Computed values

InGaZnO$_{4}$ (amorphous, low density, 4.75 g/cm³), O atom (bonded to 1 In, 1 Ga and 1 Zn; to 2 In, 1 Ga and 1 Zn without the defect; 3.16 Å from the defect) at interstitial H (charge -1; as a hydroxyl; nearest metals Ga at 2.5 Å, Zn at 2.7 Å, In at 2.8 Å, In at 3.1 Å and In at 3.1 Å) by r2SCAN (remark: not checked against measurements; a learned potential made the glass; metals trap two of the electrons, and in HSE06 such forms are almost never as stable as charge +1; includes a lasting rearrangement of the glass; without the cell's charged background, about 0.2 eV higher per unit of positive charge; with the core hole its sign may differ) => initial-state O 1s binding-energy shift (relative to its element's mean in the defect-free film) 0.59 eV, initial-state O 1s binding-energy shift (relative to the same atom without the defect) 0.04 eV